DFT results

Q: What does HSE06 give for ordered CsSnBr0.5Cl2.5 (#14)?
A: The theoretical smallest direct band-gap energy Eg,dir is 3.26 eV.

Q: What does HSE06 give for CaYbZnBiAs (#36)?
A: The mean atomic volume is 27 Å³/atom.

Q: What does r2SCAN+rVV10 give for HgCl2·H2O (#4)?
A: The K0 is 16 GPa.

Task: estimate the r2SCAN result for LiSbS2 (#36).
Answer: electronic dielectric constant 8.25